{"compound": "bare monoclinic ZrO2(-111)", "system": "surface Zr atom (bonded to 6 O, and to Br of the adsorbate; 0.8 Å below the adsorbate-free surface's top heavy atom) beside reacted Br2 (split into Br (on Zr) and Br (on O and Zr)), coverage 0.75 per nm²", "method": "HSE06 ΔSCF on r²SCAN+rVV10 geometries", "remark": "its lab check passed, but had no case like this; other products may be lower; less sure for a transition metal in a compound", "zirconium 3d5/2 core-electron binding energy shift (ΔCEBE) from the same level in the substrate [eV]": -0.11}
{"compound": "gaseous zirconium tetrabromide (ZrBr4)", "system": "Zr atom (bonded to 4 Br), free gas-phase molecule", "method": "all-electron r²SCAN ΔSCF on r²SCAN+rVV10 geometries", "remark": "its lab check passed, but lacked some of these elements; less sure for a transition metal in a compound", "Zr 3d5/2 binding energy shift relative to Zr bonded to 4 Cl in gas-phase ZrCl₄ [eV]": -0.54}
{"compound": "SiO₂(101) (α-cristobalite, OSiMe3: 2.4 nm⁻², OH: 2.4 nm⁻²)", "system": "Zr atom (in a molecule with no bond to the surface; bonded to 4 N) of intact adsorbed Zr(NEtMe)4, surface concentration Γ = 0.61 nm⁻²", "method": "PBEsol ΔSCF on r²SCAN+rVV10 geometries", "remark": "not checked against measurements; one of several forms of this termination; less sure for a transition metal in a compound", "core-level Zr 3d5/2 binding-energy shift (relative to Zr bonded to 4 N in gaseous Zr(NEtMe)4) [eV]": -0.63}
{"compound": "hydroxylated monoclinic HfO₂(1̄11) surface (2.3 terminal OH/nm², 2.3 bridging OH/nm²)", "system": "Zr atom (in C4H12N2Zr; bonded to 2 N, and to 4 O of the surface) of the adsorbed product of the step O-H* + O-Zr(NMe2)3* → (O)2Zr(NMe2)2* + HNMe2 (earlier: Zr(NMe2)4 binds at O-H and loses NMe2 as HNMe2), surface concentration Γ = 0.76 nm⁻²", "method": "HSE06 ΔSCF on r²SCAN+rVV10 geometries", "remark": "not checked against measurements; the product may have lower forms; less sure for a transition metal in a compound", "Zr 3d5/2 core-level shift vs. Zr bonded to 4 N in gas-phase Zr(NMe2)4 [eV]": 0.32}
{"compound": "bare Pnma-NiSi(010) (shortest cell edge along b)", "system": "Zr atom (bonded to 3 N and 5 C, and to Si and Ni of the surface) of intact adsorbed ZrCp(NMe2)3, surface concentration Γ = 0.44 nm⁻²", "method": "r²SCAN ΔSCF on r²SCAN+rVV10 geometries", "remark": "not checked against measurements; the thin slab distorts; the surface is metastable, as it has a lower form; partly dissociated, with a bond stretched by over 18%; less sure for a transition metal in a compound", "core-level Zr 3d5/2 binding-energy shift (relative to Zr bonded to 3 N and 5 C in gaseous ZrCp(NMe2)3, after adding the adsorbate-free surface's work function) [eV]": 0.14, "initial-state part of the Zr 3d5/2 shift (relative to Zr bonded to 3 N and 5 C in gaseous ZrCp(NMe2)3, after adding the adsorbate-free surface's work function) [eV]": 2.71, "final-state (screening) part of the Zr 3d5/2 shift (relative to Zr bonded to 3 N and 5 C in gaseous ZrCp(NMe2)3, after adding the adsorbate-free surface's work function) [eV]": -2.57}